Within PET-OMat-S (machine-learned potential), Rh substituting for Ga (RhGa) in GaSb (gallium antimonide) (1 of 16 replaced) is found to have a substitution energy E_sub of 0.97 eV.
Sr substituting for Ba (SrBa) in Ba-Pt-Zn compound BaPtZn (P63/mmc) (1 of 8 replaced) was studied in HSE, where its substitution energy E_sub equals -0.04 eV.
Within r2SCAN+SOC, Ge substituting for Sn (GeSn) in silver tin selenide (Ag3SnSe3) (R-3) (1 of 4 replaced) (remark: doubtful: it includes the strain energy of another functional's geometry) is found to have a substitution energy E_sub of 0.65 eV.
Within optPBE-vdW, Sn substituting for In (SnIn) in B2InO6Sr (R-3) (1 of 4 replaced) (remark: doubtful: it includes the strain energy of another functional's geometry) is found to have a substitution energy E_sub of -1.83 eV.
Within MACE-MPA-0 (machine-learned potential), Cd substituting for Mg (CdMg) (site 4 of 7) in Mg-Y-Sn compound Mg14YSn (Amm2) (1 of 42 replaced) is found to have a substitution energy E_sub of -0.34 eV.
Pt substituting for Cu in Ca3Cu2 (P4/mbm) (1 in 12) was studied in PET-MAD-S 1.6 (machine-learned potential), where its substitution energy E_sub equals -2.29 eV.
Cd substituting for vanadium (Cd_V) in TiAl3-type Pt3V (1 of 8 replaced) was studied in PET-OMat-S (machine-learned potential), where its substitution energy E_sub equals 1.15 eV.
Hg substituting for Zn (HgZn) (site 1 of 3) in magnesium zinc sulfide (MgZn3S4) (Cm) (1 of 12 replaced) was studied in vdW-DF-C09 (remark: doubtful: it includes the strain energy of another functional's geometry), where its substitution energy E_sub equals 1.10 eV.
Within GGA-PBEsol, As substituting for P in Ba2ScP2 (C2/c) (1 in 12) is found to have a substitution energy E_sub of 0.03 eV.
Within HSE, Y substituting for La (YLa) in Sr-La-Ir compound SrLaIr (P3m1) (1 of 9 replaced) is found to have a substitution energy E_sub of 0.25 eV.
Within PET-OMat-S (machine-learned potential), Sb substituting for Ag (SbAg) in Pt-Ag compound PtAg3 (Pm-3m) (1 of 24 replaced) is found to have a substitution energy E_sub of -0.53 eV.
Ta substituting for W (Ta_W) (site 2 of 3) in V-W-Mo compound V6W5Mo (C2/m) (1 of 10 replaced) was studied in OFR2 (remark: doubtful: it includes the strain energy of another functional's geometry), where its substitution energy E_sub equals 0.28 eV.
P substituting for Sb in Au7AgIn2Sb2 (I4/mmm) (1 in 4) was studied in GGA-PBEsol, where its substitution energy E_sub equals 0.88 eV.
Ta substituting for Mn (TaMn) (site 1 of 2) in MnO5SiZn (P-1) (1 of 4 replaced) was studied in HSE (remark: not the ground state; doubtful: it includes the strain energy of another functional's geometry), where its substitution energy E_sub equals -5.02 eV.
Within LDA, Ag substituting for Hg (AgHg) in beryllium mercury sulfide (BeHgS2) (P-4m2) (1 of 8 replaced) (remark: doubtful: it includes the strain energy of another functional's geometry) is found to have a substitution energy E_sub of 0.61 eV.
Cu substituting for Zn in AgZn2InTe4 (I-42m) (1 in 8) was studied in HSE (remark: doubtful: it includes the strain energy of another functional's geometry), where its substitution energy E_sub equals 1.38 eV.
Al substituting for Co in Ca2CoC2N2 (Ibam) (1 in 4) was studied in HSE, where its substitution energy E_sub equals 1.67 eV.
Ag substituting for Au in La2AuGa7 (P-4m2) (1 in 4) was studied in HSE, where its substitution energy E_sub equals 0.65 eV.
Within r²SCAN, Sc substituting for Zr (ScZr) in hafnium zirconium oxide (Hf3ZrO8) (I-42m) (1 of 5 replaced) is found to have a substitution energy E_sub of 2.95 eV.
Hg substituting for Al (HgAl) in Mg-Zn-Al compound Mg3ZnAl3 (P63/m) (1 of 12 replaced) was studied in TM (remark: doubtful: it includes the strain energy of another functional's geometry), where its substitution energy E_sub equals -0.13 eV.
Au substituting for Hf (AuHf) in hafnium nickel silicide (HfNi2Si2) (I4/mmm) (1 of 5 replaced) was studied in optPBE-vdW, where its substitution energy E_sub equals 3.62 eV.
Mo substituting for Nb (MoNb) (site 2 of 2) in CN7Nb3Ti5 (Cm) (1 of 6 replaced) was studied in r2SCAN+SOC (remark: doubtful: it includes the strain energy of another functional's geometry), where its substitution energy E_sub equals 1.54 eV.
Within PET-OMAD-S (machine-learned potential), Zn substituting for In (ZnIn) (site 1 of 2) in Al4AsIn2N5 (P3m1) (1 of 6 replaced) is found to have a substitution energy E_sub of -0.58 eV.
Within r²SCAN, Fe substituting for Co (site 1 of 2) in Mn2IrCo2NiGa2 (P-4m2) (1 in 8) is found to have a substitution energy E_sub of 0.88 eV.
Within vdW-DF-cx, Hg substituting for Ga (HgGa) (site 1 of 2) in indium gallium antimonide (In2GaSb3) (P3m1) (1 of 8 replaced) (remark: doubtful: it includes the strain energy of another functional's geometry) is found to have a substitution energy E_sub of 0.54 eV.
Within GGA-PBEsol, Sb substituting for Sn (SbSn) in Hf-Cu-Sn compound HfCuSn (I4/mmm) (1 of 10 replaced) is found to have a substitution energy E_sub of -0.28 eV.
Within AM05, Hf substituting for Sc (HfSc) in Sc-Ru-Ni compound Sc2Ru3Ni (R-3m) (1 of 8 replaced) (remark: doubtful: it includes the strain energy of another functional's geometry) is found to have a substitution energy E_sub of -0.04 eV.
Hf substituting for Ca (HfCa) in calcium lanthanum aluminum silicide (CaLaAl2Si2) (P-3m1) (1 of 4 replaced) was studied in GGA-PBEsol, where its substitution energy E_sub equals 0.45 eV.
Within r²SCAN, Si substituting for As in Ta4C2SbAs (P-6m2) (1 in 4) is found to have a substitution energy E_sub of 0.56 eV.
Within HSE06+D3(BJ), Pb substituting for Bi (PbBi) in strontium bismuth oxide (SrBi2O4) (R-3m) (1 of 8 replaced) (remark: doubtful: it includes the strain energy of another functional's geometry) is found to have a substitution energy E_sub of 1.35 eV.
Within GGA-PBEsol, Lu substituting for Ti (LuTi) in Ti-Sn compound Ti3Sn (Pm-3m) (1 of 24 replaced) is found to have a substitution energy E_sub of 0.35 eV.
In substituting for Zn (next to 5 Ir, 1 Sr and 4 Zn) in SrIr5Zn7 (C2) (1 in 14) was studied in PET-MAD-S 1.6 (machine-learned potential), where its substitution energy E_sub equals 0.25 eV.